crystal	space group	case	functional	remark	result	measured
cubic K4GeTe4	P-43n	temperature: 300	Boltzmann equation in PET-MAD, on a structure that the potential relaxed and DFT didn't	-	Tr(κL)/3 at 300 K (BTE, ML interatomic potential) 0.45 W/(m·K); BTE-calculated κ_latt in the direction of easiest heat flow at 300 K (ML interatomic potential) 0.45 W/(m·K); lattice contribution to the thermal conductivity at 300 K, minimized over direction (Boltzmann equation, ML interatomic potential) 0.45 W/(m·K); lattice thermal conductivity anisotropy ratio κ_max/κ_min at 300 K (BTE, machine-learned potential) 1.00; direction-averaged LTC in the isotopically pure limit at 300 K (MLP-based phonon BTE) 0.45 W/(m·K); mean ratio of phonon linewidth to phonon frequency at 300 K from the Boltzmann equation with MLIP force constants 4.86 %	-
tetragonal MnFeNi8	P4/m	-	r2SCAN	-	density 8.80 g/cc; energy relative to competing phases 58 meV per atom; energy of cohesion 4.60 eV atom⁻¹; D(EF) 0.88 per eV per atom	-
monoclinic CuTi2O5	C2/c	-	Boltzmann equation in r2SCAN+U	without scattering by spins	r2SCAN+U Boltzmann-transport phonon thermal conductivity anisotropy factor (highest/lowest direction) at T = 300 K 1.41; minimum over directions of the lattice thermal conductivity κl at 300 K from Boltzmann transport using r2SCAN with a Hubbard U correction 4.76 W/(m·K); r2SCAN+U BTE lattice thermal conductivity κ_lat at 300 K, averaged over x, y and z 5.45 W/(m·K); average κ_lat (r2SCAN+U, 300 K, grain size 50 nm) 3.9 W/(m·K)	-
monoclinic KBaTiNbO6	Pm	-	r2SCAN	-	G 44 GPa; elastic modulus (E) 118 GPa	-
orthorhombic MnIrSn	Cmcm	(001) surface plane	r2SCAN	-	work function 3.94 eV	-
orthorhombic NiGa2O4	Imma	-	r2SCAN+U	-	bulk modulus B 193 GPa	-
tetragonal CaPb4Se5	I4/m	temperature: 600, bands: hse06, doping: 19	Boltzmann transport at a constant relaxation time (r2SCAN's bands fitted to HSE06's, with spin-orbit coupling)	-	thermoelectric power from the band structure alone for 10¹⁹ electrons/cm³ at 600 K -333 μV/K; m*_cond (10¹⁹ electrons/cm³, 600 K) 0.24 m_0; Nv*K* for 10¹⁹ electrons/cm³ at T = 600 K 4.7; maximum n-type power factor at 600 K (τ = 10 fs) 25.4 μW/(cm K²); (S²σ)_max for electron doping along the highest-PF axis (CRTA, τ = 10 fs, T = 600 K) 40.2 μW/(cm K²); peak σS² along the most favorable axis relative to σS² along the least favorable axis at equal n-type doping (600 K) 2.2	-
Ca4ZrTi3Si4O20	P-1	-	PBE0	-	ion-clamped dielectric constant 3.62; lowest zone-centre optical mode frequency 69 cm-1; wavenumber of the highest vibrational mode at the Brillouin zone center with TO–LO splitting 1028 cm-1	-
KNa2PO4	Pna21	-	PBEsol	-	volume 14.0 Å³ per atom	-
tetragonal LaZnSbO	P4/nmm	(102) surface plane	r2SCAN+rVV10	-	surface energy per unit area 0.71 J m-2	-
fluorite-type CuAl2	-	-	r2SCAN+rVV10	-	heat of formation -0.20 eV atom⁻¹	CuAl2 (θ, I4/mcm): formation enthalpy -40.2 kJ/mol
Na4Ag2O	I4/mmm	spin-orbit: if heavy	r2SCAN	-	ρph(300 K) along the best-conducting direction (r2SCAN, SOC-corrected where applicable) 8.46 μΩ cm; r2SCAN electrical resistivity anisotropy ratio (max/min, including any SOC correction) 9.03; phonon-limited resistivity at 77 K from the Ziman formula (r2SCAN, including any spin-orbit correction) 2.16 μΩ cm; temperature coefficient of the phonon-limited resistivity at 300 K (r2SCAN, with any spin-orbit correction) 0.358 % per K; electron momentum relaxation time at 300 K (Drude model) 31.8 fs; r2SCAN plasma frequency 3.58 eV	-
Ti7NbN8	Fm-3m	-	r2SCAN	-	minimum over directions of the r2SCAN phonon-limited resistivity ρ at 300 K 27.23 μΩ cm; resistivity ratio of the least conductive to the most conductive direction at the r2SCAN level 1.00; electrical resistivity due to phonon scattering at 77 K, calculated with Ziman's formula and the r2SCAN functional 2.79 μΩ cm; temperature coefficient of the phonon-limited resistivity at 300 K in r2SCAN 0.409 % per K; Drude relaxation time at 300 K (r2SCAN) 3.7 fs; r2SCAN plasma frequency 6.99 eV	-
rhombohedral Sr6YAl(BO3)6	R-3	-	r2SCAN	-	r2SCAN phonon thermal conductivity in the a direction at 300 K from Boltzmann transport theory 2.30 W/(m·K); lattice thermal conductivity along the b axis at 300 K (BTE, r2SCAN) 2.30 W/(m·K); lattice thermal conductivity κL in the c direction at 300 K from the phonon BTE with the r2SCAN functional 2.57 W/(m·K); phonon mean-free-path at a normalised accumulated thermal conductivity of 0.5 at 300 K (Peierls–Boltzmann equation, r²SCAN) 24.4 nm; isotopically pure average lattice thermal conductivity at 300 K (r2SCAN, BTE) 2.41 W/(m·K); four-phonon contribution to the total scattering rate of heat-carrying phonons at 300 K (BTE, r2SCAN) 8.8 %	-
ScHf5N5	C2/m	-	r2SCAN	-	r2SCAN plasma frequency 4.12 eV; r2SCAN square-wire resistivity ρ (w = 8 nm, T = 300 K) 48.7 μΩ cm; electrical resistivity due to phonon scattering at 77 K, calculated with Ziman's formula and the r2SCAN functional 4.10 μΩ cm; Drude relaxation time at 300 K (r2SCAN) 8.3 fs; temperature coefficient of the phonon-limited resistivity at 300 K in r2SCAN 0.426 % per K; resistivity ratio of the least conductive to the most conductive direction at the r2SCAN level 1.33	-
cubic BeV4Se8	F-43m	-	HSE06	-	computed minimum direct band gap 1.09 eV	-
monoclinic BaPTe3	P21/c	temperature: 900, bands: hse06, carriers: holes, doping: 19	phonons at Γ and the response to a field (r2SCAN)	-	static relative permittivity supplied to AMSET 11.4; effective POP energy 12 meV	-
hexagonal SrGaSn	P-6m2	-	linear response in r2SCAN	-	r2SCAN electron-phonon coupling strength 0.46	-
Cu(CO)(HF)(BF4)	P21/m	(40-1) surface	r2SCAN+U+rVV10	-	surface energy per unit area 0.17 J m-2	-
tetragonal MgGe3P2	I-4m2	-	r2SCAN	-	volume 22.4 Å³ per atom	-
hexagonal KMgHF2	P63/mmc	-	r2SCAN+rVV10	-	magnetization M 0.00 μ_B/atom	-
triclinic SmHgW2O8	P-1	(001) surface plane, terminated at a different atomic plane	r2SCAN+rVV10	-	surface energy per unit area 0.60 J m-2	-
tetragonal Cu3Ga	I4/mmm	-	PBEsol	-	heat of formation -0.12 eV atom⁻¹	-
monoclinic Sr3SnI2	C2/c	-	perturbation theory (r2SCAN)	-	ε∞ used in AMSET 8.6	-